Computed values

With vdW-DF3-opt2, we obtain for Sc3GeO (Pm-3m) a bulk modulus K of 114 GPa.

With SOGGA11, we obtain for Ag2Sb (C2/c) a bulk modulus K of 65 GPa.

With HSE06, we obtain for In3Sn2 (P-3m1) a bulk modulus K of 40 GPa.

With r²SCAN, we obtain for In<sub>3</sub>P<sub>2</sub>As (No. 44) a bulk modulus K of 64 GPa.

Calculations on V<sub>2</sub>WS<sub>6</sub> (No. 148) with r²SCAN+rVV10 yield a bulk modulus K of 49 GPa.

Calculations on RhRuMnHf (No. 216) with HSE06 yield a bulk modulus K of 188 GPa.

Calculations on La<sub>4</sub>O<sub>4</sub>BrClI<sub>2</sub> (No. 107) with MACE-MPA-0 (machine-learned potential) yield a bulk modulus K of 16 GPa.

Calculations on W<sub>10</sub>NbTa (No. 2) with SevenNet-0 (machine-learned potential) yield a bulk modulus K of 282 GPa.

With PBEsol, we obtain for AlB<sub>3</sub>P<sub>2</sub>As<sub>2</sub> (No. 156) a bulk modulus K of 116 GPa.

Calculations on CrV<sub>3</sub> (No. 123) with PBEsol yield a bulk modulus K of 215 GPa.

With AFQMC, we obtain for zinc-blende ZnS a bulk modulus K of 86 GPa. Measurements on ZnS (F-43m) find a bulk modulus of 77 GPa (zincblende).

With PBEsol, we obtain for Hf<sub>2</sub>LaKO<sub>6</sub> (No. 123) a bulk modulus K of 176 GPa.